DFT results

Q: What does DFT-r2SCAN give for the (11-21) facet of MnFeSi in P-62m (Si-terminated, with Fe beneath)?
A: The workfunction is 4.56 eV.

Task: estimate the DFT-r2SCAN result for a single Ba ↔ Sr site swap in BaSr₂MgSi₂O₈ in P-3m1 (charge: 0).
Answer: E_f (close antisite pair) 0.72 eV

Task: estimate the r2SCAN+rVV10 result for TeSe2 in R-3m.
Answer: energy per unit area required to peel a layer from the bulk 18.8 meV Å⁻², energy of exfoliation 84 meV/atom and E_exf (lower-energy stacking) 20.4 meV Å⁻²

Task: estimate the r2SCAN+rVV10 result for ZrTiGe2Te2 in P4mm.
Answer: calculated energy gap 0.00 eV

Q: What does r2SCAN with HSE06 band edges give for O at the As position in zinc diarsenide in P2₁/c (at (0.07, 0.74, 0.89), Wyckoff 4e, for the growth condition that minimizes the defect's E_f)?
A: The defect formation energy with E_F halfway between the VBM and CBM is 2.03 eV.

Task: estimate the r2SCAN+rVV10 with HSE06 band edges result for the Te vacancy in BiSiTe₃ in R-3 (optimal growth conditions for forming the defect) (remark: further charges may be stable).
Answer: formation energy at the VBM for charge state +2 1.45 eV, formation energy at the VBM for charge state +1 1.75 eV, formation energy at the VBM for charge state 0 1.61 eV, formation energy at the VBM for charge state -2 3.06 eV, formation energy at the VBM for charge state -3 4.50 eV and formation energy at the VBM for charge state -4 6.04 eV

Task: estimate the DFT-r2SCAN result for the (001) facet of SrPtAl₂ in Cmcm (Al-terminated, with SrPt beneath).
Answer: tensile surface stress τ averaged over in-plane directions 0.0 N/m

Q: What does RPA+ on HSE06's orbitals give for Ag migration by the interstitial mechanism in TiO2 (rutile, charge +1) (remark: this method missed its lab check)?
A: The E_mig for diffusion along [0 0 1] is 0.45 eV.

Task: estimate the DFT-r2SCAN result for the Mg–Be complex (Mg_B–Be_B) in h-boron nitride in P6₃/mmc (remark: Be_B–Mg_B(-1) has rearranged away from the named sites; Be_B–Mg_B(-2) has rearranged away from the named sites).
Answer: (-2/-1) double acceptor level above the valence band 2.23 eV

Q: What does DFT-HSE06 give for the Ge vacancy in Ga₂GeO₅ in Cmcm?
A: The (-4/-2) transition level above the valence band is 3.50 eV and the (-4/-2) transition level below the conduction band is 1.05 eV.

Task: estimate the DFT-r2SCAN result for the (10-11) facet of BaCu₂Si in R-3m (Cu-terminated, with Ba beneath).
Answer: workfunction 2.94 eV

Task: estimate the DFT-r2SCAN result for the (001) facet of CuRu₂O₆ in P4₂/mnm (RuO₂-terminated, with CuO₂ beneath).
Answer: on-site magnetic moment μ of the outermost Ru atoms 0.07 Bohr magnetons and on-site magnetic moment μ of the outermost Cu atoms 0.46 Bohr magnetons

Q: What does DFT-r2SCAN give for the (11-1) facet of K₄Ti₃S₁₄ in C2/c (K-terminated, with S beneath)?
A: The tensile surface stress τ averaged over in-plane directions is 0.0 N/m.

Q: What does DFT-r2SCAN give for the (010) facet of Cu₂ZnGeTeS₃ in Cm (Cu-terminated, with S beneath and, on the other side, ZnGeTeS-terminated, with Cu beneath)?
A: The mean specific surface energy is 0.47 J/m2 and the average of the principal surface stresses (mean of both faces, tension positive) is 0.3 N/m.

Q: What does DFT-HSE06 give for a La antisite on the vanadium site in LaV₃O₉ in P2₁/m (atomic position 2e: 0.74, 0.25, 0.35)?
A: The (-2/0) transition level above the valence band is 2.07 eV and the (-2/0) transition level below the conduction band is 2.13 eV.

Task: estimate the DFT-r2SCAN result for the (001) facet of SrMgIn₃ in I-4m2 (Sr-terminated, with In beneath).
Answer: workfunction 2.47 eV

Task: estimate the r2SCAN+rVV10 with HSE06 band edges result for interstitial Al in zinc-blende InP in F-43m (in the growth that favours it most).
Answer: defect formation energy with E_F halfway between the VBM and CBM 2.63 eV

Task: estimate the DFT-r2SCAN result for the dilute limit of P doping in L10 iron platinum in P4/mmm (remark: it replaces Fe).
Answer: solution energy referenced to the solute chemical potential at saturation 1.14 eV and volume change 0.9 Å³ per solute atom

Q: What does DFT-r2SCAN give for the (001) facet of Sc₂Nb₃Si₄ in Pnma (Sc₂Nb₂-terminated, with Si beneath)?
A: The surface energy is 2.37 J/m2.

Q: What does DFT-r2SCAN give for the (110) facet of monoclinic gadolinium niobate (GdO-terminated, with O beneath)?
A: The filled surface-state position with respect to the VB maximum is 0.12 eV and the tensile surface stress τ averaged over in-plane directions is 1.6 N/m.

Task: estimate the r2SCAN+rVV10 with HSE06 band edges result for La at the Ba position in Ba₂BiInS₅ in Cmc2₁ (4a site (0, 0.13, 0.37), most favorable growth conditions for the defect).
Answer: defect formation energy with E_F halfway between the VBM and CBM -0.04 eV

Task: estimate the DFT-HSE06 result for the N–Ga complex (N_O–Ga_In) in bixbyite indium(III) oxide in Ia-3.
Answer: magnetic moment (q = +3) 2 Bohr magnetons, magnetic moment (q = +2) 1 Bohr magnetons, magnetic moment (q = +1) 0 Bohr magnetons, magnetic moment (q = 0) 1 Bohr magnetons and magnetic moment (q = -1) 0 Bohr magnetons

Q: What does DFT-HSE06 give for the vacancy–Ge complex (V_N–Ge_Al) in wurtzite aluminum nitride?
A: The (+2/+3) triple donor level above the valence band is 0.02 eV, the (+2/+3) triple donor level below the conduction band is 5.58 eV, the (+1/+2) double donor level above the valence band is 3.00 eV, the (+1/+2) double donor level below the conduction band is 2.59 eV, the (0/+1) donor level above the valence band is 3.41 eV and the (0/+1) donor level below the conduction band is 2.19 eV.

Q: What does DFT-r2SCAN give for the (100) facet of ThPS in P4/nmm (terminated by half a plane of ThPS, with ThPS beneath)?
A: The tensile surface stress τ averaged over in-plane directions is 0.9 N/m.